Simulation summary

| Compound | Symmetry | Case | Theory | Theoretical band gap [eV] |
|---|---|---|---|---|
| W2RuPt intermetallic | No. 139 | (100) surface plane, 5.8 Å thick layer | HSE06 | 0.00 |